[r2SCAN+D4] RbAgSe3 (No. 15), point defect Sb_Se (4-fold site), 1 in 18: net spin moment of the cell = 1 μB, largest spin moment on one atom = 0.279 μB
[TM] Sr2Pt3GaSi4 (No. 115): density of states within about 0.4 eV of the Fermi level = 0.374 states/eV per atom
[SCAN] cubic Hf3N4 (I-43d), neutral N vacancy, 28-atom cell, N-rich (remark: doubtful: it includes the strain energy of another functional's geometry): defect formation energy = 3.92 eV
[rSCAN] RuSn2 (No. 140): density of states within about 0.4 eV of the Fermi level = 0.624 states/eV per atom
[MS-PBEl] NbWGeSi3 (No. 99), neutral point defect W_Nb, 24-atom cell: density of states within about 0.4 eV of the Fermi level = 0.243 states/eV per atom
[DFT-HSE06] CoCu3 (C2/m), (010) surface, 4.9 Å film: computed band gap = 0.00 eV
[DFT (LDA)] Pb3Sn2HgTe6 (No. 6) (remark: doubtful: the cells may differ in a second way, such as a distortion that only some of them made, so their differences needn't come from the stated change): density of states within about 0.4 eV of the Fermi level = 0.215 states/eV per atom
[DFT-HSE06] (100) GaMoO4F surface (No. 129), 13.6 Å film: computed band gap = 4.59 eV
[HSE03+SOC] In3Te (No. 166): density of states within about 0.2 eV of the Fermi level = 0.368 states/eV per atom, mean Fermi velocity = 10.02 10⁵ m/s
[vdW-DF3-opt2] Pt3TeSe5, Sb substituting for Te in a sheet, 1 in 4 (remark: doubtful: it includes the strain energy of another functional's geometry): substitution energy = 0.71 eV
[PET-OMAD-S (machine-learned potential)] Sc3Ru2PdIn3 (No. 189): energy of formation = -0.49 eV/atom
[DFT-HSE06] Ca2IrCuN (P4/mmm), neutral Ca vacancy, 30-atom cell, from the pure elements (remark: doubtful: it includes the strain energy of another functional's geometry): defect formation energy = 2.75 eV
[r2SCAN+rVV10] (10-10) C14 Laves phase TiCr2 surface, 8.4 Å film: density of states within about 0.2 eV of the Fermi level = 1.103 states/eV per atom
[mBEEF] WSi4C5 (No. 160), vanadium substituting for tungsten, 1 in 4: density of states within about 0.4 eV of the Fermi level = 0.201 states/eV per atom
[EAM (force field)] Ti2MoCo (No. 123): volume = 15.6 Å³/atom
[DFT-r2SCAN] SrCu2O2 (No. 141), point defect Te_Cu, 1 in 12 (remark: doubtful): computed widest gap near the Fermi level = 1.221 eV; vs expt.: SrCu2O2 (I41/amd): band gap = 3.2 eV (p-type)